Simulation summary

formula & space group & method & remark & ZrCo2Al–ZrCo2In mixing energy (Fm-3m endmembers as reference) [meV/atom] \\
\hline
Zr3Co6Al2In & Immm & HISS & doubtful & 1.606 \\